DFT results

According to r²SCAN, rhombohedral SrPdZnGa in R3m has a resistivity from phonons at 300 K (in the basal plane) of 19.07 μΩ cm, a resistivity from phonons at 300 K (along c) of 123.1 μΩ cm, an electron-phonon coupling constant λ of 0.569 and an electrons' mean free path at 300 K of 8.528 nm.
According to GGA-PBEsol, hexagonal ordered NiGa0.5Al0.5 in P63/mmc has a resistivity from phonons at 300 K (in the basal plane) of 5.725 μΩ cm, a resistivity from phonons at 300 K (along c) of 10.45 μΩ cm, an electron-phonon coupling constant λ of 0.215 and an electrons' mean free path at 300 K of 13.83 nm.
According to r²SCAN, tetragonal SrIrAl4Si2 in P4/mmm (in the CaIrAl4Si2 lattice) has a resistivity from phonons at 300 K (in the basal plane) of 23.20 μΩ cm, a resistivity from phonons at 300 K (along c) of 40.21 μΩ cm, an electron-phonon coupling constant λ of 0.261 and an electrons' mean free path at 300 K of 13.61 nm.
At the GGA-PBEsol level, TiIr2Au in P4/mmm (on the lattice of TiIr2Cu) shows a resistivity from phonons at 300 K (in the basal plane) of 11.09 μΩ cm, a resistivity from phonons at 300 K (along c) of 14.06 μΩ cm, an electron-phonon coupling constant λ of 0.249 and an electrons' mean free path at 300 K of 9.423 nm.